DFT results

Within ωB97X-D3(BJ), the gas-phase protolysis MoCp(CO)2(NO) + N2H4 → Mo(NH2NH)(CO)2(NO) + CpH is found to have a reaction entropy ΔS_r (298 K, 1 bar) of 10.9 J/(mol K) and a ZPE correction to ΔH_rxn of -4.7 kJ/mol.
An In atom (neighbours O at 2.15, 2.20, 2.23, 2.24 and 2.27 Å; H at 1.93 Å; nearest metal In at 3.15 Å; 1.93 Å from the defect) at interstitial H (charge -1; as H on metal; nearest metals In at 1.9 Å, In at 2.0 Å, In at 3.6 Å, In at 3.7 Å and In at 3.7 Å) in InGaZnO4 in a low-density amorphous state at 5.53 g/cm³ was studied in r²SCAN (remark: not checked against measurements; a learned potential made the glass; usually not the lowest form at this charge; without the cell's charged background, about 0.2 eV higher per unit of positive charge; with the core hole its sign may differ), where its initial-state ΔBE(In 1s) vs. the In mean in the defect-free film equals -0.04 eV and its ΔE_B(In 1s, initial state) with respect to the same site in the defect-free cell equals 0.01 eV.
the gas-phase reaction Al(MeCp)(CH3)2 → Al(MeCp)(CH3) + CH3 was studied in a collision-limit estimate on r2SCAN-D4//PBE0-D3(BJ) with Lindemann falloff (remark: not checked against measurements), where its log10 of the upper limit to the rate constant in s⁻¹ at 300 °C in 100 Pa of N2 equals -8.3.
the reaction Al(CH3CH(CH2)CH3)* → Al* + CH3CH(CH2)CH3* on Al/Sc-terminated Al3Sc(111) precovered with 13.8 Al per nm² (1.16 nm² cell) was studied in RPBE//rev-vdW-DF2, where its energy barrier for the surface reaction from the adsorbed initial state equals 0.96 eV, its reverse activation barrier from the separately adsorbed products equals 0.33 eV and its coverage-induced shift of the transition-state energy from its clean-surface value, both relative to the gas phase equals -0.15 eV.